## V_O + 2F defect close to the β-Ga₂O₃(-201)/amorphous Al₂O₃ interface, a-Al₂O₃ side of interface 2, d = 0.7 Å
r²SCAN results
remark: one site in one model; one charge is only metastable; the glass itself may hold the carrier; includes a wider rearrangement of the stack; the same calculation in HSE06 missed its lab check
(+1/0) CTL referenced to the VBM of β-Ga₂O₃: 0.21 eV